DFT results

DFT (r2SCAN) run on interstitial H atom close to the interface of a-Al2O3 with bixbyite-type In2O3(001), d = 0.6 Å from interface 2 into a-Al2O3, bonding: 1 O (q = +1), 2 Al (q = -1) (remark: one site in one model; a metastable level in HSE06; its depth differs with its charge; the same calculation in HSE06 missed its lab check) finished: E(0/-1) − EV in bixbyite In2O3 = 1.57 eV